Simulation summary

Formula, Symmetry, Case, Functional, Remark, Result
(0001) face of alpha-quartz SiO2 bearing 9.7 fluorine atoms per square nanometer, -, "etch step (*O)SiF3 + HF(g) + NH3(g) → *OH + NH3(g) + SiF4(g) (HF breaking the last Si-O back bond, with NH3 as the proton's relay; once the site has reacted with 1 HF), supercell cross-section 1.44 nm²", r²SCAN+rVV10, -, "shift in the out-of-plane dipole per cell relative to the pre-step surface (positive toward vacuum, after reaction and loss of any volatile product) 0.13 e Å"
bare TiN(100), -, "Zr atom (in Cl3Zr; bonded to 3 Cl, and to N of the surface) of the adsorbed product of the step ZrCl4 → ZrCl3* + Cl*, coverage 0.86 per nm²", r²SCAN+rVV10, the product may have lower forms, smallest bonded Zr–Cl distance 2.41 Å; length of the longest zirconium–chlorine bond 2.44 Å; distance from adsorbate Zr to the bonded surface N atom 2.08 Å; vertical offset Δz from the highest non-H atom of the pre-adsorption surface 2.2 Å
Ir(acac)3* → Ir(acac)2* + acac* on Al-precovered Ir(111) (11.2 Al/nm²), -, "1.61 nm² cell, acac: acetylacetonate", r²SCAN+rVV10//rev-vdW-DF2, "the same calculation in rev-vdW-DF2 missed its lab check on clean surfaces' barriers; the surface itself rearranges; the layer rearranges into a higher form than its reference, and a lower one may exist; the search may have missed a lower arrangement of the layer; the clean surface was searched harder than the layer; DFT didn't follow the whole path; the clean surface's value is doubtful; it binds differently on the clean surface", "ΔE_a,app (covered − clean), with gas-phase reference states -2.17 eV"
rhombohedral YOF, R-3m, "vanadium (V, which isn't a vacancy) on Y's site", DFT-r2SCAN, -, unpaired electron count at charge +2 0.0; unpaired electron count at charge +1 1; unpaired electron count at charge 0 2; unpaired electron count at charge -1 3; unpaired electron count at charge -2 4; unpaired electron count at charge -3 3